Computed values

Crystal & Symmetry & Theory & Volume, as a learned potential alone relaxes it [Å³ per atom] & Formation energy, as a learned potential alone relaxes it [eV per atom] & Energy above rivals, as a learned potential alone relaxes it [meV per atom] \\
\hline
BaMgHfTe4 & I-4 & a learned potential, which relaxed it where DFT didn't & 37.16 & -1.155 & 178 \\
orthorhombic PH$_{6}$F$_{3}$ & Pmmn & the learned potential PET-MAD, at its own relaxed structure and not DFT's & 9.48 & -1.022 & -2 \\
monoclinic Ta$_{2}$Hf$_{3}$N$_{7}$ & C2/m & a learned potential, which relaxed it where DFT didn't & 13.05 & -1.412 & 105 \\
orthorhombic GdRbTeS & Pmmn & a learned potential, which relaxed it where DFT didn't & 32.89 & -1.845 & 5 \\
tetragonal Lu$_{2}$SeO$_{6}$ & I-42m & a learned potential, which relaxed it where DFT didn't & 12.66 & -2.594 & 55 \\
orthorhombic YO$_{2}$H & Aea2 & a learned potential, which relaxed it where DFT didn't & 10.99 & -2.898 & 69 \\
LiSrInN2 & P3m1 & a learned potential, which relaxed it where DFT didn't & 14.34 & -0.485 & -17 \\
trigonal Zr$_{3}$NiS$_{4}$Cl$_{2}$ & P31m & the learned potential PET-OMATPES, at its own relaxed structure and not DFT's & 20.44 & -1.663 & 61 \\
triclinic POF$_{2}$ & P-1 & a learned potential, which relaxed it where DFT didn't & 15.02 & -2.471 & 40 \\
orthorhombic CuBi$_{2}$RbTe$_{3}$Se & Cmcm & a learned potential, which relaxed it where DFT didn't & 31.90 & -0.382 & 60 \\
tetragonal WLi$_{2}$S$_{4}$ & I-4 & a learned potential, which relaxed it where DFT didn't & 22.19 & -0.876 & 173 \\
rhombohedral AlKSiO$_{4}$ & R-3m & a learned potential, which relaxed it where DFT didn't & 14.66 & -3.155 & 16 \\
cubic CrCa$_{2}$O$_{4}$ & Fd-3m & the learned potential PET-OMATPES, at its own relaxed structure and not DFT's & 13.15 & -2.706 & 158 \\
tetragonal Y$_{9}$Rb$_{2}$Se$_{9}$ & I4/mmm & the learned potential PET-MAD, at its own relaxed structure and not DFT's & 28.44 & -1.781 & 68 \\
TlAu5Se3 & P21/m & a learned potential, which relaxed it where DFT didn't & 25.44 & 0.048 & 129 \\
triclinic As$_{5}$N$_{2}$S$_{8}$Br$_{3}$ & P1 & the learned potential PET-MAD, at its own relaxed structure and not DFT's & 30.30 & 0.020 & 223 \\